{"compound": "ZrN(10-10)", "space_group": "P63/mmc", "system": "11.1 Å film", "method": "WC", "remark": "doubtful: it includes the strain energy of another functional's geometry", "surface energy [J/m²]": 2.5}
{"compound": "BeHgZnTe3", "space_group": "Cm", "system": "(010) surface, 6.4 Å film", "method": "DFT-r2SCAN", "surface energy [J/m²]": 0.3}